Simulation summary

crystal	case	functional	remark	smallest-magnitude principal value of the ⁹¹Zr hyperfine tensor [MHz]	intermediate-magnitude principal value of the ⁹¹Zr hyperfine tensor [MHz]	⁹¹Zr principal hyperfine coupling constant of largest magnitude [MHz]
baddeleyite (ZrO2)	complex of La at the Zr position and Ta at the Zr position, charge +1, spin 1/2, about C1 symmetry, nucleus: Zr with 7 O at 2.01 to 2.71 Å, 2.71 Å from the atom with the most spin	HSE06	hardly checked against measurements for such a metal; a lower, rearranged state exists; the isotropic part is numerically unsure by about 3 MHz; the isotropic part lacks core polarization	8.23	9.04	10.2